DFT results

| compound | case | functional | remark | C_Q(¹⁷O) [MHz] |
|---|---|---|---|---|
| InGaZnO4 in a low-density amorphous state at 5.24 g/cm³ | O atom (bonded to 2 In, 1 Ga and 1 Zn; 2.79 Å from the defect) at an O vacancy (charge +2; the missing O was bonded to 2 In and 2 Zn; nearest metals Zn at 2.3 Å, In at 2.5 Å, Zn at 3.1 Å, Ga at 3.3 Å and In at 3.3 Å) | HSE06 on r²SCAN geometries | such values missed their lab check; a learned potential made the glass | -1.73 |